Simulation summary

crystal; space group; case; theory; remark; result
Heusler ZrCo2Al; -; Pb substitutional on Al (PbAl), 1 in 8; LDA; doubtful: it includes the strain energy of another functional's geometry; substitutional energy 1.96 eV
Ca1 O5 Pb2; P-1; -; r2SCAN; -; mean atomic volume 14.8 Å3/atom
ordered Nb2W0.5Mo2.5; P4/mmm; -; r2SCAN; -; "cell parameter a 3.205 Å; unit cell dimension c 16.07 Å"
As3 Mn1 Rh6 Si1; P-6m2; -; r2SCAN; -; "density of states N(E) averaged over approximately E_F ± 0.4 eV 0.436 states/eV per atom; spin polarization near the Fermi level -8.43 %; highest spin magnetic moment among all atomic sites 4.497 μ_B"
Mg1 Mo2 N4 Zn1; P-3m1; C substitutional on N (CN) (next to 3 Mg and 3 Mo), 1 in 16; r2SCAN+rVV10; -; substitutional energy 2.74 eV
Cd3 S3 Se2 Te1 Zn3; Cm; neutral Cd vacancy (VCd) (next to 1 S and 3 Se), 36-atom cell; r2SCAN; -; "average displacement of first-nearest-neighbor atoms away from the defect site -0.154 Å; maximum host-atom displacement 0.236 Å"
PtPdV6Ge4; Pm; -; HSE06; -; density of states N(E) averaged over approximately E_F ± 0.4 eV 0.435 states/eV per atom
Be1 Cd4 Te5; I-4; -; DD-RSH-CAM; -; "computed largest energy gap near the Fermi level 2.201 eV; computed energy separation between the highest filled and lowest empty states 2.201 eV"
Ca4 Sn1 Zn3; R-3m; Au substitutional on Zn (AuZn) (8-fold site), 1 in 12; HSE06; -; density of states N(E) averaged over approximately E_F ± 0.4 eV 0.513 states/eV per atom
Co1 Mg1 Ru1 V1; F-43m; neutral Co vacancy (Vac_Co), 32-atom cell; r2SCAN; doubtful: the average over energy may be far from the value at the Fermi level itself, and can even change the other way; density of states N(E) averaged over approximately E_F ± 0.4 eV 0.447 states/eV per atom
BaAg2AlSe4; I222; (100) surface, 10.4 Å film; r2SCAN; doubtful: a label or description may not fit the structure that was computed; density of states N(E) averaged over approximately E_F ± 0.2 eV 0.419 states/eV per atom
P1 S4 Sc4; I4/m; (110)-oriented surface, 11.5 Å film; PBEsol; -; work function Φ 3.85 eV
Ruddlesden–Popper NaLaTiO4; -; (100)-oriented surface, 3.7 Å film; PBEsol; -; electron affinity χ 2.06 eV
Ba1 Bi1 Hg1 Rb1; F-43m; (110)-oriented surface, 8.9 Å film; HSE06; -; electron affinity χ 2.41 eV
cubic Laves phase PuIr2; -; Ca substitutional on Pu (CaPu), 1 in 8; PBEsol; -; substitutional energy 0.77 eV
In1 Ni6 V1; P4/mmm; -; r2SCAN+rVV10; doubtful: the average over energy may be far from the value at the Fermi level itself, and can even change the other way; density of states N(E) averaged over approximately E_F ± 0.4 eV 0.633 states/eV per atom
Bi1 Gd1 O3; Cm; -; MACE-MPA-0 (machine-learned potential); -; incompressibility 62 GPa
Ge1 Hf1 Ni1; Pnma; (010)-oriented surface, 3.8 Å film; r2SCAN+rVV10; -; computed band gap E_g 0.00 eV
Al1 Pd4 Ti3; Pmma; neutral Ti-on-Al antisite (TiAl), 32-atom cell; r2SCAN; -; "average displacement of first-nearest-neighbor atoms away from the defect site 0.019 Å; maximum host-atom displacement 0.094 Å"
Ba1 Cl2 H2 O7; C2/c; P substitutional on O (PO) (site 4 of 4), 1 in 14; r2SCAN; -; "net μ_spin per cell 1 μ_B; highest spin magnetic moment among all atomic sites 0.406 μ_B"
MgV3O4F4; Pm; neutral O vacancy (site 1 of 4), 24-atom cell; r2SCAN; -; "average displacement of first-nearest-neighbor atoms away from the defect site 0.003 Å; maximum host-atom displacement 0.111 Å"
KHS; R3m; (11-20) surface, 9.8 Å film; HSE06; -; electron affinity χ 1.48 eV
PdCuGaO4; Imma; neutral Cu-on-Pd antisite, 28-atom cell; r2SCAN; -; "net μ_spin per cell 3 μ_B; highest spin magnetic moment among all atomic sites 0.825 μ_B"
Al1 In1 N6 Sc4; Pmm2; -; r2SCAN; -; "cell parameter a 3.153 Å; length of lattice vector b 4.492 Å; unit cell dimension c 9.421 Å"